{"compound": "orthorhombic MgS4Y2", "space_group": "Cmc2_1, #36", "system": "neutral F at an interstitial site (F_{i}), 42-atom cell, from the pure elements", "method": "LDA", "remark": "doubtful: it includes the strain energy of another functional's geometry", "formation enthalpy [eV]": -2.5}
{"compound": "orthorhombic AgCaLaSi3", "space_group": "Fmmm, #69", "system": "neutral La-site vacancy (V_{La}), 24-atom cell, from the pure elements", "method": "r²SCAN", "formation enthalpy [eV]": 3.9}